First-principles data

1. anti-CdI2-type Ti2O: optB86b-vdW+U D(E) averaged from about 0.4 eV below to about 0.4 eV above E_F 0.431 states/eV per atom
2. Al4Mo4B15C (space group Cm): r2SCAN+SOC D(E) averaged from about 0.4 eV below to about 0.4 eV above E_F 0.267 states/eV per atom